r2SCAN run on amorphous InGaZnO4 of low density (5.24 g/cm³), O atom (bonded to 1 In and 3 Zn; 2.88 Å from the defect) at interstitial H (charge -1; as H on metal; nearest metals Zn at 1.6 Å, Zn at 1.7 Å, In at 3.3 Å, Zn at 3.4 Å and Zn at 3.4 Å) (remark: such values missed their lab check; a learned potential made the glass; usually not the lowest form at this charge) finished: quadrupole coupling C_Q of ¹⁷O = 3.17 MHz, field-gradient asymmetry η = 0.71
LAK on r2SCAN geometries run on amorphous In-Ga-O with In:Ga = 2:1, O atom (bonded to 1 In and 2 Ga; to 1 In and 3 Ga without the defect; 3.83 Å from the defect) at interstitial H (charge -1; as H on metal; nearest metals In at 1.9 Å, Ga at 2.4 Å, In at 2.6 Å, Ga at 2.9 Å and In at 3.0 Å) (remark: such values missed their lab check; a learned potential made the glass; usually not the lowest form at this charge) finished: quadrupole coupling C_Q of ¹⁷O = -2.61 MHz